Simulation summary

With BEEF-vdW, we obtain for an indium dopant on a mercury site in Mg2Cd3HgTe6 [P3m1] (substitution level 1/4) (remark: doubtful: the moment doesn't fit the electron count, so bands are partly filled on this k-mesh) a net spin moment of the cell of 0.556 μB and a largest spin moment on one atom of 0.098 μB.
With rVV10, we obtain for Ir substituting for Ga (site 2 of 2) in γ-GaSe [R3m] (1 in 14) a net spin moment of the cell of 2 μB and a largest spin moment on one atom of 0.842 μB.